Simulation summary

compound; space group; system; functional; remark; energy of substitution [eV]
Li16 N8 Nb2 O1; R-3, No. 148; substitutional S impurity at the N site (site 1 of 2), 1 of 8 replaced; RPBE; doubtful: it includes the strain energy of another functional's geometry; 0.59
Ge1 N4 Si2; I-42d, No. 122; substitutional B impurity at the Si site, 1 of 8 replaced; PBE+D3(BJ); doubtful: it includes the strain energy of another functional's geometry; 2.59
Al1 As2 Ga5 P4; P3m1, No. 156; substitutional Hg impurity at the Ga site (site 3 of 5), 1 of 15 replaced; PET-MAD-S 1.6 (machine-learned potential); -; 1.13
WMoS4; P-6m2; Sb substituting for Mo, 1 in 4; DFT (r2SCAN); doubtful: it includes the strain energy of another functional's geometry; 5.72
Co1 Fe7; Im-3m, No. 229; substitutional Cu impurity at the Co site, 1 of 4 replaced; MACE-MPA-0 (machine-learned potential); -; 0.71
As2 Sc2 Se2 Zr1; Pmmm, No. 47; substitutional S impurity at the Se site (next to 2 Sc and 2 Zr), 1 of 8 replaced; DFT (PBE); -; -0.35
Al3 As1 In2 P4; R3m, No. 160; substitutional Sn impurity at the In site (next to 4 P), 1 of 8 replaced; DFT (PBE); doubtful: it includes the strain energy of another functional's geometry; 1.24
Ge1 Mg2 O6 Ti1; R3, No. 146; substitutional Ga impurity at the Ti site, 1 of 4 replaced; DFT (PBEsol); -; 5.81
SnSi4C2Ge3; Cm; P substituting for Ge (site 3 of 3), 1 in 9; r²SCAN+D3(BJ)-ATM; doubtful: it includes the strain energy of another functional's geometry; -0.19
orthorhombic palladium disulfide; -; substitutional Br impurity at the S site, 1 of 16 replaced; rVV10; -; 0.75
zinc-blende gallium(III) arsenide; -; substitutional Hg impurity at the Ga site, 1 of 16 replaced; DFT (PBE); doubtful; 1.41
yttrium monoantimonide; F-43m, No. 216; substitutional Ca impurity at the Y site, 1 of 16 replaced; DFT (PBEsol); -; 0.93